First-principles data

- tetragonal ScAgBi<sub>2</sub> (P4/nmm): r2SCAN+rVV10 nearest neighbours (Ag–Bi) 2.95 Å, nearest neighbours (Bi–Bi) 3.10 Å, nearest neighbours (Sc–Bi) 3.17 Å
- Sr2RhRuO6 (C2/m): r²SCAN nearest neighbours (Ru–O) 1.96 Å, nearest neighbours (Rh–O) 2.02 Å, nearest neighbours (Sr–O) 2.46 Å